Computed values

Task: estimate the r2SCAN meta-GGA result for PbSc2Ge (No. 6).
Answer: mean atomic volume 22.2 Å3/atom